First-principles data

Within HSE06 hybrid DFT, trigonal Mg2CdO3 (space group P-3m1) (remark: or more) is found to have a least vertical distance from the electrons' band to the next, near its edge, in HSE06 of 3 eV.
ilmenite-type ZnGeO3 (space group R-3) was studied in HSE06 hybrid DFT (remark: or more), where its least vertical distance from the electrons' band to the next, near its edge, in HSE06 equals 3 eV.
Within HSE06 hybrid DFT, tetragonal ordered Mg0.8Cd0.2O (space group I4/m) (remark: or more) is found to have a least vertical distance from the electrons' band to the next, near its edge, in HSE06 of 3 eV and a least vertical distance from the electrons' band to the next, near its edge, in HSE06, up to 5 eV of 5.00 eV.
orthorhombic ordered Mg0.75Cd0.25O (space group Cmmm) was studied in HSE06 hybrid DFT (remark: or more), where its least vertical distance from the electrons' band to the next, near its edge, in HSE06 equals 3 eV.
Within HSE06 hybrid DFT, ilmenite-type ZnSnO3 (space group R-3) (remark: or more) is found to have a least vertical distance from the electrons' band to the next, near its edge, in HSE06 of 3 eV.
CaC2-II (space group C2/c) was studied in HSE06 hybrid DFT (remark: or more), where its least vertical distance from the electrons' band to the next, near its edge, in HSE06 equals 3 eV.
ilmenite MgSnO3 was studied in HSE06 hybrid DFT (remark: or more), where its least vertical distance from the electrons' band to the next, near its edge, in HSE06 equals 3 eV.
Within HSE06 hybrid DFT, Ag2HgSiO4 (space group Fmm2) (remark: or more) is found to have a least vertical distance from the electrons' band to the next, near its edge, in HSE06 of 3 eV.